Calculations on the reaction [C6H6N]* + Hf(OiPr)4 → OiPr* + [C6H6N]Hf(OiPr)3 (Hf(OiPr)4 = tetraisopropoxohafnium) at a full inhibitor layer of aniline (bound by aniline + OH* → C6H6N* + H2O; 4.2 per nm²) on amorphous HfO2 with 6.7 OH/nm² (10 Pa gas pressure, 1.19 nm² cell) with transition-state theory on optB88-vdW//r²SCAN+rVV10 (remark: not checked against measurements; from a constrained structure, not a true saddle; one patch of a glass that a learned potential made; with estimated vibrations) yield a log10 of the reverse rate constant in s⁻¹ (250 °C) of 2.4 and a log10 of the reaction probability per collision (250 °C) of -12.7.